{"formula": "Ag4SrSb2", "sg": "R-3m, No. 166", "case": "[11-20] axis strained uniaxially by +3%", "xc": "r2SCAN", "lowest optical phonon at the zone centre (negative if imaginary) [cm⁻¹]": 35.72}